Compound  Method  Shortest bond from adsorbate I to surface Ti [Å]  Longest I-Si bond length within the adsorbate [Å]
adsorbed SiI₄ on Si-terminated C54-TiSi₂(111)  rev-vdW-DF2  3.04  2.58